Calculated properties

Formula  Case  Theory  Remark  Result
gas-phase silylation MoH2(EtCp)2 + SiH4 → MoH2(EtCp)(SiH3) + EtCpH  EtCpH: 1-ethylcyclopentadiene  PBE0-D3(BJ)//ωB97X-D3(BJ)  not checked against measurements; the saddle lies below the separated products; part of the path wasn't followed, so the barrier may be higher  ΔH‡(298 K) relative to separated reactants on the singlet surface 149.4 kJ/mol
vapor-phase ligand metathesis of NbI5 with SiH2Cl2 giving NbHI4 and SiHCl2I  -  PBE0-D3(BJ)//ωB97X-D3(BJ)  not checked against measurements  ΔH‡(298 K) relative to separated reactants on the singlet surface 46.3 kJ/mol
protolytic ligand substitution of Ti(CH3)Cl3(g) with (CH3)3CNH2(g) that produces Ti((CH3)3CNH)Cl3(g) and releases CH4(g)  -  PBE0-D3(BJ)//ωB97X-D3(BJ)  the same calculation in ωB97M-V missed its lab check on activation energies  ΔH‡(298 K) relative to separated reactants on the singlet surface 50.3 kJ/mol
gas-phase oxidative addition Ru(chd)(CO)2 + H2S → RuH(chd)(SH)(CO)2  chd: 1,3-cyclohexadiene  ωB97M-V//ωB97X-D3(BJ)  this method missed its lab check on activation energies  ΔH‡(298 K) relative to separated reactants on the singlet surface -32.2 kJ/mol
the gas-phase ligand exchange TiBr4 + GeH4 → TiHBr3 + GeH3Br  -  r2SCAN-D4//ωB97X-D3(BJ)  not checked against measurements  ΔH‡(298 K) relative to separated reactants on the singlet surface 135.4 kJ/mol
gas-phase protolysis ScCp2Cl + CH3OH → Sc(CH3O)CpCl + CpH  -  ωB97M-V//ωB97X-D3(BJ)  this method missed its lab check on activation energies; the saddle lies below the separated products  ΔH‡(298 K) relative to separated reactants on the singlet surface 29.5 kJ/mol
the gas-phase abstraction Ni(tmeda)Cl2 + NH2 → Ni(CH3N(CH3)CH2CHN(CH3)CH3)Cl2 + NH3  tmeda: tetramethylethylenediamine  PBE0-D3(BJ)//ωB97X-D3(BJ)  the same calculation in ωB97M-V missed its lab check on activation energies; spin-contaminated  enthalpy of the doublet transition state relative to the separated reactants at 298 K 74.5 kJ/mol
gas-phase reaction MoCp2 + Si(OH)(NH2)3 → MoH(OSi(NH2)3)Cp2  second reactant: a molecular model of a silanol on nitride; surface modeled: silicon nitride  r2SCAN-D4//ωB97X-D3(BJ)  not checked against measurements  ΔH‡(298 K) relative to separated reactants on the singlet surface 16.2 kJ/mol
gas-phase reaction Si(CH3)3(N(CH3)2) + PH3 → CH3N(CH3)Si(CH3)2PH2 + CH4  -  ωB97M-V//ωB97X-D3(BJ)  this method missed its lab check on activation energies  ΔH‡(298 K) relative to separated reactants on the singlet surface 264.4 kJ/mol
vapor-phase ligand metathesis of VCl4 with Si2H6 giving VHCl3 and SiH3SiH2Cl  -  CCSD(T)//ωB97X-D3(BJ)  not checked against measurements; its basis overbinds saddles with such heavy atoms, so the barrier is probably too low  enthalpy of the doublet transition state relative to the separated reactants at 298 K 105.0 kJ/mol
gas-phase ligand exchange Ni(CH2CHCH2)Cp + SiH2I2 → NiCpI + SiH2ICH2CHCH2  -  r2SCAN-D4//ωB97X-D3(BJ)  not checked against measurements  ΔH‡ (298 K, triplet path, vs. separated reactants) 106.9 kJ/mol
gas-phase ligand exchange Ru(acac)2(CO)2 + SiH(CH3)3 → RuH(acac)(CO)2 + Si(CH3)3(OC(CH3)(CHC(CH3)(O)))  acac: acetylacetonate  r2SCAN-D4//ωB97X-D3(BJ)  not checked against measurements; part of the path wasn't followed, so the barrier may be higher  ΔH‡(298 K) relative to separated reactants on the singlet surface 71.4 kJ/mol
protolytic ligand substitution of WF6(g) with CH3C(O)OH(g) that produces W(CH3C(O)O)F5(g) and releases HF(g)  -  PW6B95-D3(BJ)//ωB97X-D3(BJ) (ωB97X-V for some structures)  the same calculation in ωB97M-V missed its lab check on activation energies  ΔH‡(298 K) relative to separated reactants on the singlet surface 44.1 kJ/mol
protonolysis reaction TiBr4(g) + PH3(g) → Ti(PH2)Br3(g) + HBr(g)  -  ωB97M-V//ωB97X-D3(BJ)  this method missed its lab check on activation energies  ΔH‡(298 K) relative to separated reactants on the singlet surface 150.9 kJ/mol
vapor-phase oxidative insertion of the acetylacetonate complex Cu(acac) into CH3CH2I yielding Cu(C2H5)(acac)I  acac: acetylacetonate  PW6B95-D3(BJ)//ωB97X-D3(BJ)  the same calculation in ωB97M-V missed its lab check on activation energies; backside and radical paths weren't searched  ΔH‡(298 K) relative to separated reactants on the singlet surface -36.0 kJ/mol
protonolysis reaction MoCl5(g) + CH3CH2OH(g) → Mo(CH3CH2O)Cl4(g) + HCl(g)  -  r2SCAN-D4//ωB97X-D3(BJ)  the same calculation in ωB97M-V missed its lab check on activation energies  enthalpy of the doublet transition state relative to the separated reactants at 298 K -20.2 kJ/mol
vapor-phase ligand metathesis of NbH2F3 with AlH3 giving NbH3F2 and AlH2F  -  ωB97M-V//ωB97X-D3(BJ)  not checked against measurements; the saddle lies below the separated products  ΔH‡(298 K) relative to separated reactants on the singlet surface -99.6 kJ/mol
gas-phase abstraction TiCpCl3 + GeH3 → TiCpCl2 + GeH3Cl  -  PW6B95-D3(BJ)//ωB97X-D3(BJ)  the same calculation in ωB97M-V missed its lab check on activation energies  enthalpy of the doublet transition state relative to the separated reactants at 298 K -9.0 kJ/mol
the gas-phase silylation Co(Me-amd)2 + SiH4 → Co(Me-amd)(SiH3) + HMe-amd  HMe-amd: N,N'-dimethylacetamidine, Me-amd: N,N'-dimethylacetamidinate  r2SCAN-D4//ωB97X-D3(BJ)  not checked against measurements; the saddle lies below the separated products  ΔH‡ for the quartet channel at T = 298 K referenced to the isolated reactants 54.4 kJ/mol
protolytic ligand substitution of MoI4(g) with (CH3)3CNH2(g) that produces Mo((CH3)3CNH)I3(g) and releases HI(g)  -  ωB97M-V//ωB97X-D3(BJ)  this method missed its lab check on activation energies  ΔH‡ (298 K, triplet path, vs. separated reactants) 42.8 kJ/mol
the gas-phase protolysis HfCl4 + PH3 → Hf(PH2)Cl3 + HCl  -  CCSD(T)//ωB97X-D3(BJ)  the same calculation in ωB97M-V missed its lab check on activation energies; its basis overbinds saddles with such heavy atoms, so the barrier is probably too low  ΔH‡(298 K) relative to separated reactants on the singlet surface 149.9 kJ/mol
the gas-phase oxidative addition RhCl(PF3) + CH3OH → RhH(CH3O)Cl(PF3)  -  CCSD(T)//ωB97X-D3(BJ)  the same calculation in ωB97M-V missed its lab check on activation energies; its basis overbinds saddles with such heavy atoms, so the barrier is probably too low  ΔH‡ (298 K, triplet path, vs. separated reactants) 109.2 kJ/mol
gas-phase protonolysis of CpTa(CO)4 by N2H4, giving Ta(NH2NH)(CO)4 and CpH  -  r2SCAN-D4//ωB97X-D3(BJ)  the same calculation in ωB97M-V missed its lab check on activation energies; the saddle lies below the separated products  ΔH‡(298 K) relative to separated reactants on the singlet surface 92.3 kJ/mol
protonolysis reaction WO(OH)Cl3(g) + H2O(g) → WO(OH)2Cl2(g) + HCl(g)  -  PBE0-D3(BJ)//ωB97X-D3(BJ)  the same calculation in ωB97M-V missed its lab check on activation energies; the saddle lies below the separated products  ΔH‡(298 K) relative to separated reactants on the singlet surface -5.2 kJ/mol
the gas-phase protolysis ZrCl2F2 + HF → ZrClF3 + HCl  -  CCSD(T)//ωB97X-D3(BJ)  the same calculation in ωB97M-V missed its lab check on activation energies; its basis overbinds saddles with such heavy atoms, so the barrier is probably too low  ΔH‡(298 K) relative to separated reactants on the singlet surface -5.3 kJ/mol
gas-phase ligand exchange AlH(CH3CH(CH3)O)(CH3) + SiH4 → AlH2(CH3CH(CH3)O) + SiH3CH3  -  CCSD(T)//ωB97X-D3(BJ)  not checked against measurements  ΔH‡(298 K) relative to separated reactants on the singlet surface 110.9 kJ/mol
gas-phase abstraction Ru(cymene)(chd) + OH → Ru(cyclo[CH2CHCHCHCHCH])(cymene) + H2O  chd: 1,3-cyclohexadiene, cymene: p-cymene  ωB97M-V//ωB97X-D3(BJ)  this method missed its lab check on activation energies  enthalpy of the doublet transition state relative to the separated reactants at 298 K -10.6 kJ/mol
the gas-phase protolysis MoO2Br2 + PH3 → MoO2(PH2)Br + HBr  -  PBE0-D3(BJ)//ωB97X-D3(BJ)  the same calculation in ωB97M-V missed its lab check on activation energies  ΔH‡(298 K) relative to separated reactants on the singlet surface 100.7 kJ/mol
protonolysis reaction ZrCl2I2(g) + HI(g) → ZrClI3(g) + HCl(g)  -  PBE0-D3(BJ)//ωB97X-D3(BJ)  the same calculation in ωB97M-V missed its lab check on activation energies  ΔH‡(298 K) relative to separated reactants on the singlet surface 20.3 kJ/mol
the gas-phase protolysis BCl3 + (CH3)3CNH2 → BCl2NHC(CH3)3 + HCl  -  CCSD(T)//ωB97X-D3(BJ)  the same calculation in ωB97M-V missed its lab check on activation energies  ΔH‡(298 K) relative to separated reactants on the singlet surface 5.9 kJ/mol
gas-phase silylation W((CH3)3CN)2(N(CH3)2)2 + SiH4 → W((CH3)3CN)2(N(CH3)2)(SiH3) + HN(CH3)2  -  ωB97M-V//ωB97X-D3(BJ)  not checked against measurements  ΔH‡(298 K) relative to separated reactants on the singlet surface 136.3 kJ/mol
the gas-phase protolysis Hf(CH3O)3I + HI → Hf(CH3O)2I2 + CH3OH  -  PBE0-D3(BJ)//ωB97X-D3(BJ)  the same calculation in ωB97M-V missed its lab check on activation energies  ΔH‡(298 K) relative to separated reactants on the singlet surface -8.5 kJ/mol